DFT results

clean (110) facet of Mo, reaction ZnEt2 → ZnEt* + Et* (ZnEt2 = diethylzinc) at a full inhibitor layer of aniline (bound by aniline → C6H6N* + ½ H2; 2.6 per nm²), less one molecule per cell,, 1.54 nm² supercell, gas pressure 10 Pa; transition-state theory on optB88-vdW//r²SCAN+rVV10 (remark: not checked against measurements; from a constrained structure, not a true saddle; with estimated vibrations); log10 of the net rate per site in s⁻¹, ignoring competing reactions (150 °C): 4.3; log10 of the net rate per site in s⁻¹, ignoring competing reactions (250 °C): 3.8; log10 of the net rate per site in s⁻¹, ignoring competing reactions (350 °C): 2.9
clean (100) surface of TiN, reaction MoCp2H2 → MoH2(C5H5)* + C5H5* (MoCp2H2 = bis(cyclopentadienyl)dihydridomolybdenum) at a full inhibitor layer of aniline (bound by aniline → C6H6N* + ½ H2; 4.5 per nm²), 1.78 nm² supercell, gas pressure 10 Pa; transition-state theory on r²SCAN+rVV10 (remark: not checked against measurements; from a constrained structure, not a true saddle; its electronic state is in doubt; the final products' energy is unknown; the inhibitors move aside, over an unknown barrier; with estimated vibrations); log10 of the net rate per site in s⁻¹, ignoring competing reactions (150 °C): -48.2; log10 of the net rate per site in s⁻¹, ignoring competing reactions (250 °C): -39.1; log10 of the net rate per site in s⁻¹, ignoring competing reactions (350 °C): -33.0
SiOCH, modeled as methylated amorphous SiO2 with 2.8 Si-CH3 and 1.4 OH per nm², reaction [C4H12NSi]* + Ru(PhEt)(Et-chd) → [C4H12NSi]Ru(PhEt)* + Et-chd (Ru(PhEt)(Et-chd) = (1-ethyl-1,4-cyclohexadiene)(ethylbenzene)ruthenium) at a full inhibitor layer of bis(dimethylamino)dimethylsilane (bound by SiMe2(NMe2)2 + H* → SiC4H12N* + C2H7N; 0.7 per nm²), 1.45 nm² supercell, gas pressure 10 Pa; transition-state theory on ωB97M-V//r²SCAN+rVV10 (remark: not checked against measurements; from a constrained structure, not a true saddle; one patch of a glass that a learned potential made; other bonds change too; the slab may have a lower form; with estimated vibrations); log10 of the net rate per site in s⁻¹, ignoring competing reactions (150 °C): -26.5; log10 of the net rate per site in s⁻¹, ignoring competing reactions (250 °C): -21.9; log10 of the net rate per site in s⁻¹, ignoring competing reactions (350 °C): -18.8
bare Ru(0001), reaction [C6H13S]* + HfCl4 → Cl* + [C6H13S]HfCl3* at a full inhibitor layer of hexanethiol (bound by HexSH → C6H13S* + ½ H2; 5.7 per nm²), less one molecule per cell,, 1.57 nm² cell, gas at 10 Pa; transition-state theory on r²SCAN+rVV10 (remark: not checked against measurements; from a constrained structure, not a true saddle; the product can fall back, so it assumes a further step that takes 1 s; the top may be a constrained point on the way into the layer; with estimated vibrations); log10 of the net rate per site in s⁻¹, ignoring competing reactions (150 °C): -6.0; log10 of the net rate per site in s⁻¹, ignoring competing reactions (250 °C): -5.0; log10 of the net rate per site in s⁻¹, ignoring competing reactions (350 °C): -5.3
OH-terminated amorphous HfO2 (6.7 OH nm⁻²), reaction O-H* + Hf(NMe2)4 → O-Hf(NMe2)3* + HNMe2 (Hf(NMe2)4 = tetrakis(dimethylamido)hafnium) at a full inhibitor layer of trichloro(propyl)silane (bound by Si(nPr)Cl3 + H* → SiC3H7Cl2* + HCl; 2.5 per nm²), less one molecule per cell,, 1.19 nm² supercell, gas pressure 10 Pa; transition-state theory on r²SCAN+rVV10 (remark: not checked against measurements; a surface atom is drawn up, over an unknown barrier; from a constrained structure, not a true saddle; one patch of a glass that a learned potential made; the top may be a constrained point on the way into the layer; with estimated vibrations); log10 of the net rate per site in s⁻¹, ignoring competing reactions (150 °C): -8.6; log10 of the net rate per site in s⁻¹, ignoring competing reactions (250 °C): -8.0; log10 of the net rate per site in s⁻¹, ignoring competing reactions (350 °C): -7.6
clean (110) facet of W, reaction Hf(OtBu)4 → C16H35HfO4* + H* (by C-H scission; Hf(OtBu)4 = tetrakis(tert-butoxo)hafnium) at a full inhibitor layer of ethanol (bound by EtOH → C2H5O* + ½ H2; 6.7 per nm²), less one molecule per cell,, 1.48 nm² supercell, gas pressure 10 Pa; transition-state theory on rev-vdW-DF2//r²SCAN+rVV10 (remark: not checked against measurements; an unconfirmed saddle; assumes that the H is carried off; the inhibitors move aside, over an unknown barrier; the reference layer relaxed to a lower form; with estimated vibrations); log10 of the net rate per site in s⁻¹, ignoring competing reactions (150 °C): -22.8; log10 of the net rate per site in s⁻¹, ignoring competing reactions (250 °C): -19.9; log10 of the net rate per site in s⁻¹, ignoring competing reactions (350 °C): -17.8
a-Si3N4 surface bearing 4.3 NH2 groups and 4.3 NH groups per nm², reaction Ru(chd)(CO)3 → Ru(chd)(CO)2* + CO (Ru(chd)(CO)3 = tricarbonyl(1,3-cyclohexadiene)ruthenium) at a full inhibitor layer of butanal (bound by butanal → C4H8O*; 0.9 per nm²), 1.16 nm² supercell, gas pressure 10 Pa; transition-state theory on r²SCAN+rVV10 (remark: not checked against measurements; an unconfirmed saddle; its edge-sharing tetrahedra may be unusually reactive; one patch of a glass that a learned potential made; the slab has a lower form; with estimated vibrations); log10 of the net rate per site in s⁻¹, ignoring competing reactions (150 °C): -11.2; log10 of the net rate per site in s⁻¹, ignoring competing reactions (250 °C): -9.3; log10 of the net rate per site in s⁻¹, ignoring competing reactions (350 °C): -7.9
OH-terminated amorphous Al2O3 (7.2 OH nm⁻²), reaction O-[C3H9Si]* + MoO2Cl2 → O-MoOCl2(O[C3H9Si])* at a full inhibitor layer of (diethylamino)trimethylsilane (bound by SiMe3(NEt2) + H* → SiC3H9* + C4H11N; 2.7 per nm²), 1.11 nm² supercell, gas pressure 10 Pa; transition-state theory on r²SCAN+rVV10 (remark: not checked against measurements; one patch of a glass that a learned potential made; the product can fall back, so it assumes a further step that takes 1 s; the slab has a lower form; with estimated vibrations); log10 of the net rate per site in s⁻¹, ignoring competing reactions (250 °C): -9.6; log10 of the net rate per site in s⁻¹, ignoring competing reactions (400 °C): -10.4; log10 of the net rate per site in s⁻¹, ignoring competing reactions (550 °C): -11.1